vdW-DF2 gives AlCl3 adsorbed on Mo(110), with half a layer of O in threefold hollows (2×1) (coverage 0.89 per nm², intact) (remark: at best metastable, as a reacted form is lower in r2SCAN+rVV10) a d$_{min}$(Al_ads-O_surf) of 1.83 Å. r2SCAN+rVV10 predicts that AlMe2Cl adsorbed on α-cristobalite SiO2(101) with 2.4 OSiMe3 and 2.4 OH per nm² (coverage 0.61 per nm², intact) (remark: distant slab atoms move, so it may depend on the cell's size; one of several forms of this termination) has a d$_{min}$(Al_ads-O_surf) of 1.96 Å, a largest change in Al-Cl bond length on adsorption of 0.051 Å and a largest change in Al-C bond length on adsorption of 0.028 Å. r2SCAN+rVV10 predicts that AlEt3 adsorbed on Si(100)-(2×1), with one OH and one H on each dimer, and every OH on the same side of the row (associative (non-dissociative) adsorption at 0.85 nm⁻²) has a d$_{min}$(Al_ads-O_surf) of 1.95 Å and a largest change in Al-C bond length on adsorption of 0.035 Å. r2SCAN+rVV10 gives AlCl3 on Ge(100)-(2×1) bearing an OH–H pair on every dimer in the same-side (non-alternating) arrangement along the row (undissociated, 0.78 molecules/nm²) a d$_{min}$(Al_ads-O_surf) of 1.81 Å, a shortest H···Cl hydrogen-bond distance (surface O-H donor) of 2.41 Å and a largest change in Al-Cl bond length on adsorption of 0.084 Å.